With RPBE//rev-vdW-DF2, we obtain for Zn(C₂H₅)_ads + H_ads → Zn_ads + C₂H₆_ads on the (110) surface of tungsten (remark: this method puts whole depositions too far uphill) an energy change of the surface reaction, each species adsorbed on its own of 0.20 eV.

With r²SCAN+rVV10, we obtain for the reaction O-H* + Mn(EtCp)2 → O-Mn(EtCp)* + EtCpH (first ligand exchange) on hydroxylated α-cristobalite SiO₂(101) with 4.9 single silanols per nm² (in-plane supercell area 1.63 nm²) a Bader charge of reacting H (TS) of 0.45 e and a Bader charge of reacting Mn (TS) of 1.33 e.

Calculations on an N atom (bonded to 4 Ga at 1.94 to 1.95 Å; 1.0 Å into the GaN from the interface at the N face (000-1) of GaN) in a stack of pseudomorphic Al₀.₅Ga₀.₅N layer on a GaN(0001) substrate with hybrid DFT (HSE06) (remark: one small model of the interface; the alloy is an ordered stand-in) yield a N IAO charge (ground state) of -0.86 e.

Calculations on the attack of aqueous H₃PO₄ on Si(SiH₃)₃–H (molecular model of Si) with Si–H bond rupture (1 M etchant, +3 explicit H2O, direct reaction, no adduct formed) with r²SCAN-D4/SMD//B3LYP-D4 (remark: this method missed its lab check) yield a free energy of the pre-reaction complex with respect to the isolated reactants at 25 °C of 27.5 kJ/mol, a free energy barrier measured from the isolated reactants at 25 °C for forming Si–O and breaking Si–H with 2 H transfers of 108.8 kJ/mol and a ΔG of the product complex vs. separated reactants (25 °C) of -20.9 kJ/mol.